{"formula": "TiCu9In2", "sg": "R-3m", "xc": "r2SCAN+rVV10", "electronic density of states near the Fermi level (within about 0.4 eV) [states/eV per atom]": 0.482}
{"formula": "rhombohedral La2PtAl", "sg": "No. 160", "case": "Sn substituting for Al, 1/8 substitution", "xc": "rev-vdW-DF2", "electronic density of states near the Fermi level (within about 0.4 eV) [states/eV per atom]": 0.743}